First-principles data

compound; symmetry; system; method; remark; result
MgFe(CO3)2 (10-14) surface; No. 148; -; r2SCAN+rVV10; -; "electron affinity χ from a semilocal functional 3.26 eV; semilocal ionization energy 4.45 eV"
Sc5O2; No. 12; -; r2SCAN+rVV10; -; average volume per atom 17 Å3/atom
Rb2ZnSnSe4; No. 70; -; DFT (r2SCAN); -; "shear modulus 6 GPa; tensile modulus 16 GPa"
La8Si5ON14; No. 2; -; DFT (r2SCAN); -; average volume per atom 15 Å3/atom
RuIn3Al8Sb12 (010) surface; No. 1; -; r2SCAN+rVV10; perhaps lowered by a distortion; surface formation energy 0.7 J/m^2
Y3Tl; No. 221; -; DFT (r2SCAN); -; average volume per atom 29 Å3/atom
Ca20Ge9Si3O44; P1; -; r2SCAN+U, scaled to measurement; -; Mn²⁺ emission energy (r2SCAN+U) 2.09 eV
Ni3Se8; No. 148; -; DFT (r2SCAN); -; "density 6.30 g cm⁻³; energy above the lowest-energy combination of other phases 31 meV per atom; energy of cohesion 3.34 eV/atom; density of states at the Fermi level 0.38 per eV per atom"
NaLiBi2; No. 123; -; DFT (r2SCAN); -; bulk elastic modulus 35 GPa
ScTa3O9; No. 15; -; r2SCAN+rVV10; -; "density 5.81 g cm⁻³; energy above the lowest-energy combination of other phases 258 meV per atom; energy of cohesion 7.28 eV/atom"
FeIn31Te16S32; No. 8; -; r2SCAN+rVV10; the magnetic order is undecided; magnetization M 0.1 μB/atom
AgGa3P2Te2; No. 115; -; hybrid DFT (HSE06); -; calculated energy band gap 1.0 eV
CrVO4-type InPO4 (112) surface; -; -; HSE06, as a correction to r2SCAN+rVV10; -; "HSE06 ionisation potential (IP) 9.21 eV; electron affinity χ of the lowest-energy surface calculated with HSE06 4.67 eV"
YNi27Si26 (110) surface; No. 221; no spin; DFT (r2SCAN); perhaps lowered by a distortion; surface formation energy 0.5 J/m^2
Li2SrZn; No. 160; -; rev-vdW-DF2; -; "density 2.68 g cm⁻³; energy above the lowest-energy combination of other phases 30 meV per atom; density of states at the Fermi level 0.71 per eV per atom"
YSi3; No. 139; point defect Ne_i; DFT (r2SCAN); -; "excess volume of the cell with one added Ne atom over the pristine cell 20.5 Å³; change in the cell's net magnetic moment due to a single neon interstitial 0.00 μB"
Nb5Sb4 (110) surface; No. 87; -; DFT (r2SCAN); on (110), next to Nb; "r²SCAN barrier height ΔE‡ for dissociating adsorbed NH3 1.80 eV; r2SCAN NH3(g) dissociative chemisorption barrier 0.74 eV; E_ads(dissociated NH3, adjacent fragments, r2SCAN) -0.31 eV; ETS for NH3 dissociation in r2SCAN 0.743 eV"
ZnBeGe2N4; No. 7; -; the study of doping limits (r2SCAN, against HSE06's band edges); -; "p-type doping limit relative to the valence band maximum 1.31 eV; E_CBM − E_pin for n-type doping 0.88 eV; larger of the doping-limit offsets EC − E_lim(n) and E_lim(p) − EV 1.31 eV"
Zn3TeSe2; No. 156; -; r2SCAN+rVV10; -; bulk elastic modulus 61 GPa
FeIr3Al4; No. 123; -; DFT (r2SCAN); -; magnetization M 0.0 μB/atom
SnO; Cmce; -; optB86b-vdW; -; magnetization M 0.0 μB/atom
BiZr2NbO8; P-1; -; hybrid DFT (HSE06); -; calculated energy band gap 4.0 eV
Hf3N; No. 167; point defect P_i; DFT (r2SCAN); -; "Eb of one added P atom 0.82 eV; excess volume of the cell with one added P atom over the pristine cell 14.7 Å³; change in the cell's net magnetic moment due to a single phosphorus interstitial 0.00 μB"
Zr5Al4 (11-22) surface; No. 193; -; DFT (r2SCAN); -; surface formation energy 1.7 J/m^2